Simulation summary

GeIr2Sr2 (11-1) [No. 15], slab: large; the study of adsorption in BEEF-vdW (on RPBE's structures); standard deviation of the carbon adsorption energy over the BEEF-vdW ensemble 0.26 eV; standard deviation of the oxygen adsorption energy over the BEEF-vdW ensemble 0.66 eV; BEEF-vdW ensemble standard deviation of E_ads(C) − E_ads(O) 0.89 eV
DyMgPd [P-62m], (11-20) surface, slab: large; the study of adsorption in BEEF-vdW (on RPBE's structures); standard deviation of the carbon adsorption energy over the BEEF-vdW ensemble 0.24 eV; standard deviation of the oxygen adsorption energy over the BEEF-vdW ensemble 0.40 eV; BEEF-vdW ensemble standard deviation of E_ads(C) − E_ads(O) 0.42 eV
NiRhAs [P4/nmm], (111) surface; the study of adsorption in BEEF-vdW (on RPBE's structures); standard deviation of the carbon adsorption energy over the BEEF-vdW ensemble 0.30 eV; BEEF-vdW ensemble standard deviation of the CH3 adsorption energy 0.15 eV; Bayesian error estimate (BEEF-vdW) for the difference in carbon and CH3 adsorption energies 0.23 eV
BaRhBi [C2/m], (010) surface, slab: large; the study of adsorption in BEEF-vdW (on RPBE's structures); standard deviation of the carbon adsorption energy over the BEEF-vdW ensemble 0.36 eV